Computed values

γ-GaSe in R3m, substitutional vanadium on the Ga site (site 2 of 2), 12.5% V doping; SCAN+rVV10; total spin moment per cell 2 μB; largest on-site spin moment 2.006 μB
Mg6La2Ge3, (10-10)-oriented slab, ~7 Å thick, indexed on the ordered crystal's axes, outermost Ge replaced by Pb; r2SCAN meta-GGA; density of states within about 0.2 eV of the Fermi energy 0.533 states/eV per atom
Zr5Ti3N8 in P4/mmm, Nb substituting for Zr (site 3 of 3), 10% Nb; SOGGA; density of states within about 0.4 eV of the Fermi energy 0.403 states/eV per atom
ZrGe2O6 in P-31m, (11-20) surface, 9.8 Å film; HSE06 hybrid DFT; electron affinity 3.2 eV
orthorhombic CuGeO3, 2D sheet, 1 monolayer; LDA+U (remark: not the ground state); VBM depth below vacuum 7.1 eV
Hf3FeRh2 in P4/mmm, substitutional Ag on the Rh site (AgRh), site fraction 1/8; PET-OMat-S (machine-learned potential); energy of substitution 2.1 eV
TaPtSe3Te in Cm, sheet, 2 layers; r²SCAN+D3(BJ); cleavage energy 0.4 J/m2
FeAl6Si2 in P-62m; MACE-MPA-0 (machine-learned potential) (remark: without LO-TO splitting); highest Γ-point phonon frequency 331 cm^-1
Pd3S in Cmcm, substitutional Br on the S site (BrS), site fraction 1/8; BEEF-vdW (remark: doubtful: it includes the strain energy of another functional's geometry); energy of substitution 1.6 eV
CaLa2Zn(001) surface in Immm, 18.4 Å thick layer; HSE06 hybrid DFT; work function 2.5 eV
Ba2Mg6Sn3 in P-62m; MVS; density of states within about 0.4 eV of the Fermi energy 0.302 states/eV per atom
VMo in Pm-3m; vdW-DF3-opt2; calculated Eg 0.0 eV
Au2AgZn in P4/mmm; HSE06 hybrid DFT (remark: doubtful: it includes the strain energy of another functional's geometry); ΔEf -0.2 eV/atom
CsK4CuO2Se in P4/mmm, substitutional N on the O site (NO), site fraction 1/8; HSE06 hybrid DFT (remark: doubtful); calculated largest energy gap near the Fermi level 1.689 eV
NiAuSn6 in R-3; SOGGA (remark: doubtful: it includes the strain energy of another functional's geometry); ΔEf -0.1 eV/atom
MnP-type ZrTe in Pnma, (110) surface, 5.0 Å film; r2SCAN meta-GGA; average nearest-neighbor distance ⟨dNN⟩ 2.861 Å; distance between the top and bottom atomic planes of the slab 5.025 Å; minimum atomic pair distance r_min 2.848 Å